First-principles data

Calculations on Ta3Ru4Al (R-3m) with DFT (PBEsol) (remark: without LO-TO splitting) yield an ω_max(Γ) of 316 cm⁻¹.
With HSE06 hybrid DFT, we obtain for substitutional fluorine on the oxygen site (site 1 of 4) in Sc2PbZrO6 (Pmn2_1, #31) (substituted fraction x = 1/24) a theoretical largest gap near EF of 2.866 eV, a theoretical gap between the highest occupied and lowest unoccupied levels of 1.360 eV, a cell spin magnetic moment of 1 Bohr magnetons and a highest spin magnetic moment among all atomic sites of 0.216 Bohr magnetons.
With r²SCAN+SOC, we obtain for rhombohedral neodymium oxyfluoride (R-3m, #166) a highest spin magnetic moment among all atomic sites of 2.666 Bohr magnetons and a maximum absolute local orbital moment of 0.572 Bohr magnetons.
Calculations on Rb2TaF2Br4(110) surface (C2/m, #12) (17.8 Å thick film) with vdW-DF2 (remark: doubtful: it includes the strain energy of another functional's geometry) yield an E_surf of 0.17 J/m².
With HSEsol, we obtain for Pd4Ni2Ge2Si (Amm2, #38) a mean density of states in a window of roughly ±0.4 eV centred on EF of 0.200 states/eV per atom.
With rVV10, we obtain for InSbSe (Pm) a lowest optical-branch frequency at the BZ center (negative for an imaginary mode) of 31.11 cm⁻¹.
Calculations on the (11-20) surface of YAgS2 (P3m1) (4.0 Å film) with HSE06 hybrid DFT yield a nearest-neighbor distance averaged over all atoms of 2.524 Å, a film thickness t from the outermost nuclear positions of 2.497 Å and a minimum interatomic distance of 2.472 Å.
With DFT (PBEsol), we obtain for HfRhSi (Pnma, #62) a theoretical Eg of 0.00 eV.
With vdW-DF3-opt2, we obtain for the (11-20) surface of Zn4SSe2Te (R3m) (10.0 Å film) (remark: doubtful: it includes the strain energy of another functional's geometry) an E_surf of 0.41 J/m².
With r2SCAN meta-GGA, we obtain for Y2NiIn(110) surface (P4/mmm, #123) (4.8 Å thick film) a mean density of states in a window of roughly ±0.2 eV centred on EF of 0.782 states/eV per atom.
With r2SCAN meta-GGA, we obtain for Ag2Sn3Se8(110) surface (C2/m, #12) (13.0 Å thick film) a nearest-neighbor distance averaged over all atoms of 2.538 Å, a film thickness t from the outermost nuclear positions of 12.73 Å and a minimum interatomic distance of 2.344 Å.
With r2SCAN meta-GGA, we obtain for IrRh2Co2Ni3 (Fmmm, #69) a mean density of states in a window of roughly ±0.4 eV centred on EF of 0.950 states/eV per atom, a spin polarization near EF of -33.26 %, a highest spin magnetic moment among all atomic sites of 2.141 Bohr magnetons and a mixing energy relative to IrRh2Ni5 and IrRh2Co5 in the I4/mmm structure of -25.41 meV atom⁻¹.
With HISS, we obtain for an ultrathin sheet of FeWO4Cl (P4/nmm, #129) (1L) (remark: not the ground state) a CBM depth below vacuum of 5.65 eV.
Calculations on Se substituting for Cl (site 2 of 2) in Na2CaPbCl6 (R3) (1 in 18) with DD-r²SCANH yield a theoretical gap between the highest occupied and lowest unoccupied levels of 3.530 eV, a cell spin magnetic moment of 1 Bohr magnetons and a highest spin magnetic moment among all atomic sites of 0.544 Bohr magnetons.
Calculations on CsSnSb (C2/m) with DFT (PBEsol) (remark: without LO-TO splitting) yield an ω_max(Γ) of 156 cm⁻¹.
Calculations on CsKAgSb(110) surface (Ama2, #40) (5.1 Å thick film) with HSE06 hybrid DFT yield a CBM depth below vacuum of 1.76 eV.